Formula & Symmetry & System & Functional & Strain energy [meV atom⁻¹] & Uniaxial tensile stress (negative in compression) [GPa] \\
\hline
ordered InP0.5As0.5 & #31 & +1% axial strain along [100] at fixed cross-section & PBE & 0.609 & 0.921 \\
tantalum(V) oxide & #65 & uniaxial strain ε = +1.5% along [100] & SevenNet-0 (machine-learned potential) & 2.279 & 3.464 \\